Crystal & Space group & Method & Result \\
\hline
TaPd$_{12}$Au$_3$ & P4/mmm & r2SCAN & density of states at the Fermi level 0.77 per eV per atom \\
NbGe$_2$ & P6$_2$22 & r2SCAN & mean Bader atomic volume of niobium 14.6 Å3; mean Bader atomic volume of germanium 16.9 Å3 \\